## (110)-oriented LiYS<sub>2</sub> surface in I4<sub>1</sub>/amd, 9.5 Å thick film
HISS results
E<sub>vac</sub> − E<sub>CBM</sub>: 2.58 eV

## (010)-oriented Ga<sub>2</sub>AlAsSe<sub>3</sub> surface in Cm, 9.7 Å thick film
WC results
remark: doubtful: the cell's symmetry or starting geometry may have kept it from a lower structure
E<sub>vac</sub> − E<sub>CBM</sub>: 4.25 eV

## BaAg2GeS4 in I222, (001) surface, 11.9 Å film
PBEsol+D3(BJ) results
E<sub>vac</sub> − E<sub>CBM</sub>: 3.96 eV

## (010)-oriented BaCaSi surface in Pnma, 10.0 Å thick film
GGA-PBEsol results
E<sub>vac</sub> − E<sub>CBM</sub>: 2.29 eV

## InNbO4 in P2/c, (010) surface, 5.8 Å film
r²SCAN results
E<sub>vac</sub> − E<sub>CBM</sub>: 3.92 eV

## (100)-oriented MgAg<sub>2</sub>TiS<sub>4</sub> surface in I-4, 14.1 Å thick film
HSE results
E<sub>vac</sub> − E<sub>CBM</sub>: 4.35 eV

## BaSr3S4 in P4/mmm, (110) surface, 9.1 Å film
HSE results
E<sub>vac</sub> − E<sub>CBM</sub>: 1.57 eV

## ZrSn<sub>2</sub>S<sub>5</sub>Se in Cm, free-standing 2D crystal, 1L
r2SCAN+D3(BJ) results
E<sub>vac</sub> − E<sub>CBM</sub>: 5.57 eV

## (11-20)-oriented LuTeH surface in P-6m2, 7.7 Å thick film
HSE results
E<sub>vac</sub> − E<sub>CBM</sub>: 3.24 eV

## (010)-oriented LuSeO<sub>3</sub>Cl surface in Pnma, 10.2 Å thick film
EV93 results
E<sub>vac</sub> − E<sub>CBM</sub>: 2.34 eV

## (100)-oriented K<sub>4</sub>H<sub>3</sub>F surface in I4/mmm, 11.0 Å thick film
GGA-PBEsol results
E<sub>vac</sub> − E<sub>CBM</sub>: 0.71 eV

## ScAuSnS2Se in Cmcm, (010) surface, 14.0 Å film
vdW-DF2 results
E<sub>vac</sub> − E<sub>CBM</sub>: 4.19 eV

## (100)-oriented AuSbS<sub>2</sub> surface in P-1, 10.7 Å thick film
r²SCAN results
E<sub>vac</sub> − E<sub>CBM</sub>: 4.24 eV

## (010)-oriented CdZn<sub>4</sub>Se<sub>4</sub>Te surface in Imm2, 4.1 Å thick film
GGA-PBEsol results
E<sub>vac</sub> − E<sub>CBM</sub>: 3.46 eV

## RbAg<sub>2</sub>Cl<sub>3</sub>, (010)-oriented film, approximately 8 Å thick, indexed in the unit cell of the ordered structure
HISS results
E<sub>vac</sub> − E<sub>CBM</sub>: 2.63 eV

## (001)-oriented Mg<sub>2</sub>GeO<sub>4</sub> surface in Fddd, 8.1 Å thick film
r2SCAN+D3(BJ)-ATM results
E<sub>vac</sub> − E<sub>CBM</sub>: 3.41 eV

## (010)-oriented OII-HfO<sub>2</sub> surface, 8.2 Å thick film
GGA-PBEsol results
E<sub>vac</sub> − E<sub>CBM</sub>: 3.29 eV
lab value: HfO2 (phase not stated): electron affinity = 2.5 eV

## (001)-oriented Rb<sub>2</sub>TlBr<sub>3</sub> surface in Immm, 21.5 Å thick film
r²SCAN results
E<sub>vac</sub> − E<sub>CBM</sub>: 1.00 eV

## Pt<sub>3</sub>Se<sub>4</sub>Te<sub>2</sub> in Cm, free-standing 2D crystal, 1L
r2SCAN+D3(BJ)-ATM results
remark: doubtful
E<sub>vac</sub> − E<sub>CBM</sub>: 3.98 eV

## (100)-oriented In<sub>3</sub>P<sub>2</sub>As surface in C2, 12.6 Å thick film
r2SCAN+D3(BJ) results
E<sub>vac</sub> − E<sub>CBM</sub>: 3.98 eV

## WMo<sub>2</sub>Se<sub>4</sub>Te<sub>2</sub> in Cm, free-standing 2D crystal, 1L
rev-vdW-DF2 results
remark: doubtful
E<sub>vac</sub> − E<sub>CBM</sub>: 4.20 eV

## Ag3BrI2 in Imm2, (010) surface, 6.7 Å film
DFT-LDA results
E<sub>vac</sub> − E<sub>CBM</sub>: 4.03 eV

## MgIn2Se4 in I-42m, (101) surface, 15.5 Å film
HSE12 results
E<sub>vac</sub> − E<sub>CBM</sub>: 4.55 eV

## (010)-oriented SnZrS<sub>3</sub> surface in Pnma, 5.5 Å thick film
GGA-PBEsol results
E<sub>vac</sub> − E<sub>CBM</sub>: 4.33 eV

## (001)-oriented LuTaO<sub>4</sub> surface in C2/m, 13.4 Å thick film
r²SCAN results
E<sub>vac</sub> − E<sub>CBM</sub>: 3.81 eV

## Ga4SiO8 in C2/m, (001) surface, 7.5 Å film
HISS results
E<sub>vac</sub> − E<sub>CBM</sub>: 4.74 eV

## SrGeN2 in P21/c, (001) surface, 10.5 Å film
DFT-LDA results
E<sub>vac</sub> − E<sub>CBM</sub>: 2.08 eV

## (100)-oriented Cd<sub>2</sub>OSe surface in Cmc2<sub>1</sub>, 9.3 Å thick film
GGA-PBEsol results
E<sub>vac</sub> − E<sub>CBM</sub>: 4.80 eV

## (11-20)-oriented BaVAsO<sub>6</sub> surface in P312, 5.0 Å thick film
SCAN results
E<sub>vac</sub> − E<sub>CBM</sub>: 4.67 eV

## GaCl in C2/m, free-standing 2D crystal, layer count 4
rVV10 results
E<sub>vac</sub> − E<sub>CBM</sub>: 4.82 eV

## LiZnCl3, neutral Cl vacancy (4-fold site) in a sheet, 40-atom cell
HISS results
remark: doubtful
E<sub>vac</sub> − E<sub>CBM</sub>: 3.38 eV

## (001)-oriented ordered Cd<sub>0.8</sub>Hg<sub>0.2</sub>O surface in I4/m, 4.7 Å thick film
HSE results
remark: doubtful
E<sub>vac</sub> − E<sub>CBM</sub>: 4.83 eV